Calculated properties

[PBE] trigonal WMoAl10 (P312), +2% biaxial strain in the (10-10) plane, other dimensions held: density of states within about 0.4 eV of the Fermi energy = 0.205 states/eV per atom, strain energy = 11.35 meV atom⁻¹, mean in-plane stress σ∥ (positive = tensile) = 5.670 GPa
[revTPSS] orthorhombic Co3NiSi8 (Cmmm), at 10 GPa: density of states within about 0.4 eV of the Fermi energy = 0.239 states/eV per atom
[PBE] trigonal TaAsCl (P-3m1): density of states within about 0.4 eV of the Fermi energy = 0.444 states/eV per atom
[optB88-vdW] hexagonal W3ReS8 (P-6m2), at 4.5 GPa: density of states within about 0.4 eV of the Fermi energy = 0.253 states/eV per atom
[LDA] monoclinic Ge3Si5C4 (Pm), -1.2% biaxial strain in the (100) plane: density of states within about 0.4 eV of the Fermi energy = 0.176 states/eV per atom
[PBEsol] TaNbC2 (Ama2): density of states within about 0.4 eV of the Fermi energy = 0.741 states/eV per atom, E − E(P-6m2 ordering) = -0.172 meV atom⁻¹
[PBEsol] cubic Li2CaSi (Pm-3m): density of states within about 0.4 eV of the Fermi energy = 0.451 states/eV per atom
[PBEsol] TiAl (Pnma): density of states within about 0.4 eV of the Fermi energy = 0.709 states/eV per atom
[PBEsol] orthorhombic Mn2CoNi (Pmmm): density of states within about 0.4 eV of the Fermi energy = 1.255 states/eV per atom, maximum spin magnetic moment on a single atom = 2.212 Bohr magnetons
[rev-vdW-DF2] WZr2SnTe8 (Pm), at 4 GPa: density of states within about 0.4 eV of the Fermi energy = 0.486 states/eV per atom
[r2SCAN+rVV10] orthorhombic Ta6NbC7 (Immm): density of states within about 0.4 eV of the Fermi energy = 0.305 states/eV per atom
[vdW-DF2] CaHfAu10 (P6/mmm), on the lattice of CaHfPd10: density of states within about 0.4 eV of the Fermi energy = 0.434 states/eV per atom
[LAK] tetragonal MoFe2Al (I4/mmm) (remark: doubtful: it relaxed to a cell whose proportions differ from the given one's by over 8%): density of states within about 0.4 eV of the Fermi energy = 0.498 states/eV per atom, maximum spin magnetic moment on a single atom = 2.866 Bohr magnetons
[r2SCAN] Pb4FeRuTa2O12 (I4/mmm), -3% uniaxial strain along [100]: density of states within about 0.4 eV of the Fermi energy = 0.123 states/eV per atom, electron spin polarization in an energy window around EF = -95.26 %, maximum spin magnetic moment on a single atom = 3.705 Bohr magnetons
[PBE] cubic Pd6MnO8 (Fm-3m), on the lattice of Ni6MnO8: density of states within about 0.4 eV of the Fermi energy = 0.562 states/eV per atom, electron spin polarization in an energy window around EF = -18.28 %, maximum spin magnetic moment on a single atom = 2.493 Bohr magnetons
[PBE+D3(BJ)] trigonal Ti2SeTe3 (P-3m1): density of states within about 0.4 eV of the Fermi energy = 0.633 states/eV per atom